Computed values

Ni-Ir compound NiIr₂ (P-3m1)
functional: r²SCAN
states at the Fermi level per eV per atom of its element (Ni 3d): 1.24
states at the Fermi level per eV per atom of its element (Ir 5d): 0.88

Ca-Ag-Au compound Ca₂Ag₃Au₂ (C2/m)
functional: r²SCAN
interband ε2 (0.5 eV): 68
interband ε2 (0.75 eV): 41
interband ε2 (1 eV): 29
interband ε2 (1.25 eV): 20
interband ε2 (1.5 eV): 14
interband ε2 (2 eV): 9.2

manganese platinum antimonide MnPtSb (F-43m)
functional: r²SCAN+SOC
orbital moments (spins along a, Mn): 0.031 μB
orbital moments (spins along a, Pt): 0.010 μB

Ti-Zn-Ga compound Ti₂ZnGa (P4/mmm)
functional: r²SCAN
shear modulus: 70.0 GPa
Young's modulus: 175 GPa
Poisson ratio: 0.25
density: 6.17 g/cm³
hydrostatic bulk modulus: 117 GPa
universal anisotropy index: 1.0

K₂HfSb₂O₆ (P-3m1)
functional: r²SCAN+rVV10
mean electron mass: 0.82 electron masses

Ba-Ca-Ag compound Ba₄CaAg (C2/c)
functional: r²SCAN
electrons per atom (filled shells, Ba 5p): 6.0
band centre from the Fermi level (filled shells, Ba 5p): -14.67 eV
electrons per atom (filled shells, Ag 4d): 9.9
band centre from the Fermi level (filled shells, Ag 4d): -4.91 eV

magnesium zinc silicide MgZnSi (Pnma)
functional: r²SCAN
mean Bader charge (Mg): 1.61 e
mean Bader charge (Zn): -0.02 e
mean Bader charge (Si): -1.58 e

ScPSe₂S₂ (P-1)
functional: r²SCAN+rVV10 shifted to the HSE06 gap
refractive index at long wavelengths: 2.57
electronic permittivity: 6.58
refractive index at 589 nm: 2.77
birefringence at long wavelengths: 0.257
birefringence at 589 nm: 0.343
onset of direct absorption at 1 per μm: 2.55 eV

lanthanum aluminum germanide La₅Al₂Ge₂ (Cmce)
functional: r²SCAN
electrons per atom (filled shells, Ge 4s): 1.4
band centre from the Fermi level (filled shells, Ge 4s): -7.49 eV
electrons per atom (filled shells, Ge 4p): 3.0
band centre from the Fermi level (filled shells, Ge 4p): -1.29 eV

scandium tantalate (Pnc2)
functional: GW (G0W0@r²SCAN)
computed band gap: 5.7 eV

lanthanum zinc germanide La₃Zn₃Ge₂ (Cmcm)
functional: r²SCAN
absorption of a small sphere in water (400 to 700 nm): 16 μm²/μm³
absorption of a small sphere in water (700 to 1350 nm): 5.7 μm²/μm³

Pd8Au2Sn (C2/m)
functional: r²SCAN
unscreened plasma energy of free electrons: 4.16 eV
least unscreened plasma energy over polarisations: 3.85 eV
plasmonic quality −ε1/ε2 at 633 nm: 0.49
sunlight absorbed by an opaque piece: 33 %
daylight through a 10 nm film: 25 %
width of hyperbolic range: 0.00 eV

α-KYbW
functional: r²SCAN shifted to the HSE06 gap
refractive index at 589 nm (at 63° from c): 1.91
refractive index at 589 nm (at 22° from a): 1.94
refractive index at 589 nm (along b): 1.96
experiment: refractive index 2.065 (monoclinic, single crystal, at 633 nm, middle principal value)

C₁₀H₁₄N₂O₄Se (P2₁)
functional: r²SCAN+rVV10
nearest neighbours (H–O): 0.98 Å
nearest neighbours (H–N): 1.03 Å
nearest neighbours (C–H): 1.08 Å
nearest neighbours (C–O): 1.22 Å
nearest neighbours (C–C): 1.36 Å
nearest neighbours (C–N): 1.37 Å

Sc5ZrIn4 (P4/mmm)
functional: r²SCAN
energy of formation: -0.4 eV per atom

V-Co-Ir compound V₄CoIr₅ (P4/mmm)
functional: r²SCAN
site moments (Co): 2.20 μB

KScGe₂O₆ (C2/c)
functional: r²SCAN
energy above hull: 0.0 meV/atom
cohesive energy: 5.40 eV/atom
density: 4.10 g/cm³

Ba11InSb9 (Iba2)
functional: HSE06
computed least direct gap: 1.35 eV
computed band gap with spin-orbit coupling: 1.13 eV
computed least direct gap with spin-orbit coupling: 1.24 eV

SbSe₂ (P-3m1)
functional: r²SCAN+rVV10
computed band gap: 0.0 eV

lead chromium rhenium oxide PbCrReO₆ (P312)
functional: r²SCAN+U
mean spins with what they induce (Cr): 3 μB

sodium neptunium bromide NaNpBr₄ (Imma)
functional: r²SCAN+rVV10
volume: 34 Å³ per atom

barium strontium gallium germanide BaSrGaGe (Amm2)
functional: r²SCAN
mean interband ε2 from 800 to 2500 nm: 11

cerium iridium iodide CeIrI (P-3m1)
functional: r²SCAN+rVV10
net moment: 0.0 μB per atom

U-Pt compound U₃Pt₄ (R-3)
functional: r²SCAN
computed band gap with spin-orbit coupling: 0.00 eV

Ag3Ga3Sn (P63/mmc)
functional: r²SCAN
nearest neighbours (Ag–Ga): 2.69 Å
nearest neighbours (Ag–Sn): 2.94 Å

molybdenum iridium boride Mo₂IrB₂ (Pnnm)
functional: r²SCAN
permittivity at 633 nm (ε1): -8.9
permittivity at 633 nm (ε2): 32

Zr-Nb-Rh compound Zr₂NbRh₅ (Pbam)
functional: r²SCAN
states at the Fermi level: 0.43 per eV per atom

Zr-Co-Ga compound Zr₆CoGa₂ (P-62m)
functional: r²SCAN
remark: metallic, and in good metals electrons carry most of the heat
bulk over shear modulus: 2.02
longitudinal sound speed: 5.22 km/s
transverse sound speed: 2.85 km/s
mean sound speed: 3.17 km/s
Debye temperature: 349 K
minimum lattice thermal conductivity: 0.83 W/(m K)

Rh-Ir-In compound RhIrIn₂ (Fm-3m)
functional: r²SCAN
energy of formation: -0.3 eV per atom

lanthanum magnesium palladium antimonide La₂MgPd₄Sb₃ (P-4m2)
functional: r²SCAN
computed band gap: 0.0 eV

barium silver germanide Ba₆Ag₅Ge (Immm)
functional: r²SCAN
elastic constant (C11): 43.4 GPa
elastic constant (C12): 18.1 GPa
elastic constant (C13): 17.9 GPa
elastic constant (C22): 43.8 GPa
elastic constant (C23): 17.0 GPa
elastic constant (C33): 45.2 GPa

zinc manganese fluoride ZnMn₄F₁₀ (R-3m)
functional: r²SCAN+U
electron mass (in the ab plane): 0.50 m_e
electron mass (along c): 0.80 m_e